Compound, Symmetry, System, Functional, Remark, Hf-177 isotropic HFCC [MHz], Axial part (A∥ − A_iso)/2 of the ¹⁷⁷Hf hyperfine tensor [MHz]
monoclinic HfO2, "P21/c, No. 14", "F-for-O substitution paired with a Nb-for-Hf substitution, charge -1, spin 1/2, on the O site with 3 Hf at a mean 2.08 Å, about C1 symmetry, nucleus: Hf with 7 O at 2.05 to 2.26 Å, 5.69 Å from the atom with the most spin", DD-PBE0 on HSE06 geometries, hardly checked against measurements for such a metal; this charge is never the stable one; the isotropic part lacks core polarization, -6.02, 0.18